Computed values

compound	symmetry	method	result
Li$_{2}$SrSiO$_{4}$	I$\bar{4}$2m, No. 121	OFR2	formation energy -2.7 eV/atom
PbZn$_{3}$Se$_{4}$	R3m, No. 160	DFT-PBEsol	mean electron effective mass 0.56 m_e
Hf2Ti4CN5	P3m1	DFT-r2SCAN	density of states within about 0.4 eV of the Fermi level 0.352 states/eV per atom
CaYGaSi	Amm2, No. 38	DFT-PBEsol	formation energy -0.7 eV/atom